Sr2MgIr4Ge3 (space group P-4m2), neutral Ir vacancy (site 1 of 3), 30-atom cell, from the pure elements by SG4 (remark: doubtful: it includes the strain energy of another functional's geometry) → defect formation energy 1.71 eV
TiW₂ (space group I4/mmm), neutral Oᵢ center, 27-atom cell, W-rich growth conditions by DFT-PBEsol → defect formation energy -2.06 eV
Y₈C₄Bi (space group C2/m), neutral Yᵢ center, 26-atom cell, chemical potentials of the pure elements by DFT-r2SCAN → defect formation energy 3.36 eV
ordered PtS₀.₈Se₁.₂ (space group P3m1), neutral Liᵢ center, 60-atom cell, chemical potentials of the pure elements by N12 (remark: doubtful: it includes the strain energy of another functional's geometry) → defect formation energy -0.79 eV
Mg₅LaAg₄ (space group P4/mmm), neutral Va_Ag center (site 1 of 2), 40-atom cell, chemical potentials of the pure elements by DFT-r2SCAN → defect formation energy 0.80 eV
Sc₄In₃N₇ (space group Immm), neutral Va_Sc center (site 2 of 2), 28-atom cell, chemical potentials of the pure elements by PET-OMat-S (machine-learned potential) → defect formation energy 8.48 eV
cobalt pyroarsenate (space group P1), neutral Va_As center (site 1 of 2), 33-atom cell, chemical potentials of the pure elements by DFT-PBEsol (remark: not the ground state) → defect formation energy 3.60 eV
IrCu₂Al₃ (space group P4/mmm), neutral Ir_Cu center, 24-atom cell, chemical potentials of the pure elements by r2SCAN+SOC → defect formation energy -1.94 eV
FeAl₅ (space group P2₁/m), neutral Feᵢ center, 36-atom cell, Fe-rich growth conditions by DFT-PBEsol → defect formation energy 0.43 eV
Pb₄CdS₅ (space group Immm), neutral Pbᵢ center, 30-atom cell, chemical potentials of the pure elements by SCAN (remark: doubtful: it includes the strain energy of another functional's geometry) → defect formation energy 2.02 eV
SrLa₃Al₈ (space group Cm), neutral Va_La center (next to 12 Al, 1 La and 3 Sr), 36-atom cell, chemical potentials of the pure elements by r2SCAN+SOC (remark: doubtful: it includes the strain energy of another functional's geometry) → defect formation energy 2.17 eV
ordered InP₀.₆Sb₀.₄ (space group C2), neutral Sb_P center (site 1 of 2), 30-atom cell, chemical potentials of the pure elements by DFT-r2SCAN → defect formation energy 0.40 eV
Ac₂ZnMnO₆ (space group C2/m), neutral Fᵢ center, 30-atom cell, chemical potentials of the pure elements by DFT-PBEsol → defect formation energy 0.78 eV
ordered TlBr₀.₆I₀.₄ (space group C2/m), neutral Va_Tl center (next to 4 Br, 2 I and 1 Tl), 30-atom cell, chemical potentials of the pure elements by DFT-HSE06 (remark: doubtful: it includes the strain energy of another functional's geometry) → defect formation energy 2.25 eV
Pt5NiAl9 (space group P3m1), neutral Al vacancy (site 4 of 9), 45-atom cell, from the pure elements by r2SCAN+rVV10 → defect formation energy 2.47 eV
CrNi₇ (space group Fm-3m), neutral Va_Ni center (next to 2 Cr and 10 Ni), 32-atom cell, Ni-rich growth conditions by PET-OMat-S (machine-learned potential) → defect formation energy 1.70 eV